{"compound": "Ga4NiPdLa2", "space_group": "Amm2, no. 38", "method": "GGA-PBEsol", "volume [Å³/atom]": 20}